SCAN+rVV10 predicts that MgMnIn4Se5S3 (space group P1) (remark: doubtful: it includes the strain energy of another functional's geometry) has a mixing energy relative to MgMnIn₄S₈ and MgMnIn₄Se₈ in the R3m structure of 12.94 meV per atom.